{"formula": "isolated Mn adatom at a close-packed step edge of V(110)", "xc": "transition-state theory on PBEsol", "remark": "the same calculation in r2SCAN+rVV10 missed its lab check on barriers; functionals disagree on its spin", "k_edge per path for hopping along the step foot (T = 25 °C) [s⁻¹]": 1.9e+08, "k_edge per path for hopping along the step foot (T = 100 °C) [s⁻¹]": 1.5e+09, "k_edge per path for hopping along the step foot (T = 250 °C) [s⁻¹]": 1.5e+10, "k_edge per path for hopping along the step foot (T = 400 °C) [s⁻¹]": 5.2e+10}
{"formula": "isolated In adatom at a close-packed step edge of Ag(100)", "xc": "transition-state theory on r2SCAN+rVV10", "remark": "this method missed its lab check on barriers", "k_edge per path for hopping along the step foot (T = 25 °C) [s⁻¹]": 2.8e+08, "k_edge per path for hopping along the step foot (T = 100 °C) [s⁻¹]": 1.7e+09, "k_edge per path for hopping along the step foot (T = 250 °C) [s⁻¹]": 1.3e+10, "k_edge per path for hopping along the step foot (T = 400 °C) [s⁻¹]": 4e+10}